Simulation summary

Compound  Case  Functional  Remark  Energy of the Ge_Rh–V_Rh pair relative to the most stable Ge state there [eV]
Ge diffusion along the Rh(111)/Ti-terminated TiN(111) coincidence interface  domain-matched at 16:13 surface unit cells, 13.9° twist, TiN carrying strains of -0.4% and -0.4%  DFT (r2SCAN)  this method missed its lab check; an idealized interface; metastable, as the host can rebuild around the defect  1.27